DFT results

crystal; space group; functional; net magnetic moment μ [μB/atom]
Ca2PtIrO6; C2/m; r2SCAN; 0.00
Ti5Ta2Nb5; C2/m; r2SCAN; 0.00